First-principles data

Q: What does r2SCAN meta-GGA give for a Si dangling bond (backed by two N and one O) with added Cl near the interface of Si4O5N2 on Si(001) (distance from interface 1 into the amorphous Si4O5N2: 4.1 Å) (remark: one site in one model; the site was built around H, so may be tight; a lower structure may be missing; not checked against measurements)?
A: The binding energy with respect to atomic Cl (positive = exothermic binding), q = 0 → 0 is 2.48 eV, the chlorine binding energy referenced to the free atom for a Fermi level at the silicon valence band edge (positive when bound) is 2.48 eV, the Cl detachment energy to a free atom (electron chemical potential at Si midgap, positive if bound) is 2.48 eV and the E_bind (isolated Cl atom reference, E_F = E_CBM(Si), > 0 if bound) is 2.48 eV.

Q: What does r2SCAN+rVV10 give for the reaction Mo(MeCp)(CO)2(NO) → O* + C8H7MoNO2* (Mo(MeCp)(CO)2(NO) = dicarbonyl(methylcyclopentadienyl)(nitrosyl)molybdenum) at a full inhibitor layer of acetic acid (bound by AcOH → C2H3O2* + ½ H2; 5.6 per nm²), less one molecule per cell, on bare TiN(100) (1.78 nm² cell) (remark: not checked against measurements; its electronic state is in doubt)?
A: The transition-state energy relative to the adsorbed state is 0.41 eV and the energy of the adsorbed products relative to the separated reactants is -2.66 eV.

Task: estimate the PBE0-D3(BJ)//ωB97X-D3(BJ) result for the gas-phase dissociation AlMe2(CH2tBu) → AlMe2 + CH2tBu (remark: not checked against measurements).
Answer: energy required to break the bond at T = 0 K 3.21 eV

Task: estimate the HISS + transition-state theory with r2SCAN prefactors result for amorphous indium gallium zinc oxide (In:Ga:Zn = 2:1:1 in atomic ratio) with interstitial hydrogen (mean across sites) (remark: a learned potential made the glass; not checked against measurements; only 8 of 32 sites gave a value; in r2SCAN it would probably ionise first at some sites; a larger cell would probably lower r2SCAN's barrier at most sites).
Answer: log10 hopping rate [s⁻¹], metal-bound H to OH, lowest-E_a hop, charge state -1, 100 °C -3.8, log10 hopping rate [s⁻¹], metal-bound H to OH, lowest-E_a hop, charge state -1, 250 °C 1.0 and log10 hopping rate [s⁻¹], metal-bound H to OH, lowest-E_a hop, charge state -1, 400 °C 3.8

Task: estimate the CCSD(T)//ωB97X-D3(BJ) result for the gas-phase DEA reaction CoHCl + e⁻ → CoH⁻ + Cl (remark: not checked against measurements; a ground state's spin is unsure).
Answer: 0 K thermochemical threshold energy 3.46 eV

Task: estimate the transition-state theory on optB88-vdW//r2SCAN+rVV10 result for HfCl4 adsorbed on a full inhibitor layer of pivalic acid (bound by tBuCOOH → C5H9O2* + ½ H2; 3.4 per nm²), less one molecule per cell, on bare Cu(111) surface (A = 1.48 nm², P = 10 Pa) (remark: not checked against measurements; the inhibitors move aside, over an unknown barrier; with estimated vibrations).
Answer: log10(θ) at adsorption-desorption equilibrium for the intact molecule, 250 °C, reactions ignored 0.0

Task: estimate the r2SCAN + Landauer transport result for the Σ83 (119)[1-10] symmetric tilt grain boundary in rock-salt ZrN (remark: this method missed its lab check on pure metals' clean boundaries; may not be converged).
Answer: RA product 1.68 fΩ m², R̄ 64.2 % and Landauer conductance per unit cross-sectional area 0.3817 ×10¹⁵ S/m²

Q: What does scalar-relativistic r2SCAN give for a neutral Mo atom interacting with a neutral Os atom in vacuum (lowest state found, repulsive part of V(R), classical collision of moving Mo with stationary Os, lab-frame projectile energy) (remark: not checked against measurements)?
A: The nuclear stopping cross-section S_n(E) at E = 150 eV is 317 eV Å², the nuclear stopping cross-section S_n(E) at E = 451 eV is 653 eV Å², the nuclear stopping cross-section S_n(E) at E = 1504 eV is 1310 eV Å² and the nuclear stopping cross-section S_n(E) at E = 4513 eV is 2200 eV Å².

Task: estimate the r2SCAN meta-GGA result for a Zn atom (bonded to 4 O at 1.92 to 2.13 Å) in amorphous indium zinc oxide with an atomic In:Zn ratio of 1:5 (quenched sample no. 1, free of defects) (remark: such values missed their lab check; a learned potential made the glass).
Answer: C_Q(⁶⁷Zn) 30.3 MHz and electric-field-gradient (EFG) asymmetry η 0.09

Q: What does optB88-vdW//rev-vdW-DF2 give for the reaction IrO(MeCp)* → IrO* + (MeCp)* on Ir(111) (remark: this method puts whole depositions too far uphill)?
A: The ΔE_rxn (species adsorbed separately) is -0.56 eV.

Task: estimate the one-shot HSE06 on r2SCAN+rVV10 orbitals and geometries result for a free-standing (001) film of 6 cation layers cut from tetragonal (P42/nmc) Hf0.5Zr0.5O2 (indexed on a 3.6 × 3.6 × 5.2 Å cell, Hf and Zr in alternate planes, at +3% biaxial strain, bare, held to its symmetry) (remark: this method missed its lab check; keeps its phase only while its symmetry is held; the k-mesh can miss a band edge).
Answer: ionization energy (IE) from the bulk VBM to the mean vacuum level of the two faces 8.51 eV

Q: What does HSE06 hybrid DFT give for oxygen-site sulfur in monoclinic ZrO2 (at the 4e position with 3 Zr and 1 O nearest neighbours, average bond length 2.21 Å, with elemental reservoirs) (remark: an unsure finite-size correction; not checked against measurements)?
A: The E_f(q = +6, E_F = E_VBM) is -5.64 eV.

Task: estimate the RPBE//rev-vdW-DF2 result for BH2 adsorbed on Rh(111) precovered with 1.3 acac per nm² (1.57 nm² cell, acac: acetylacetonate) (remark: the same calculation in rev-vdW-DF2 missed its lab check on clean surfaces; a bond is so stretched that an adsorbate may be little more than its pieces; the clean surface's cell may differ in width).
Answer: adsorption energy difference from the bare surface (positive if weaker) 0.04 eV

Task: estimate the r2SCAN+rVV10 result for a surface O atom (bonded to 2 Zn, and to Hf of the adsorbate; accepting an H bond from O; 1.7 Å below the adsorbate-free surface's top heavy atom) beside intact adsorbed HfCl4 on a-InGaZnO4 functionalized with OH at 6.9 groups/nm² (0.86 nm⁻² coverage) (remark: one small patch, and a learned potential made the glass; the surface is metastable, as it has a lower form; a bond of the surface opens).
Answer: d_min(O–Zn) 1.90 Å, d_max(O–Zn) 1.96 Å, interatomic distance of the O-Hf bond (substrate to adsorbate) 1.99 Å and acceptor···H separation in the H bond accepted from O–H 2.09 Å

Task: estimate the optB88-vdW//rev-vdW-DF2 result for the reaction Co(EtCp)2(g) + 2 SiH3N(CH3)2(g) → CoSi2(s) + 2 cyclo[C(CHCH3)CHCHCHCH](g) + 2 HN(CH3)2(g) + 3 H2(g) (remark: this method missed its lab check, putting depositions too far uphill).
Answer: reaction energy (electronic) 1.08 eV, free energy change of the reaction at 200 °C, 1 bar of each gas -1.62 eV, free energy change of the reaction at 300 °C, 1 bar of each gas -2.13 eV and free energy change of the reaction at 400 °C, 1 bar of each gas -2.65 eV

Q: What does HISS give for O-deficient site (V_O) with added F close to the a-SiO2/a-InGaZnO4 interface (distance from interface 2 into the amorphous InGaZnO4: 2.2 Å) (remark: one site in one model; shallow levels aren't counted)?
A: The q for E_VBM ≤ E_F ≤ E_CBM in a-InGaZnO4 is 1 e.